First-principles data

Calculations on S diffusion along the Σ9 (114)[1-10] symmetric tilt grain boundary in fcc Rh with RPBE (remark: the same calculation in r2SCAN missed its lab check) yield an energy difference between substitutional S and the most stable state of S there of 0.00 eV, an energy of the S_Rh–V_Rh pair relative to the most stable S state there of 0.71 eV and an excess energy of interstitial or interstitialcy S over the most favorable S state there of 0.03 eV.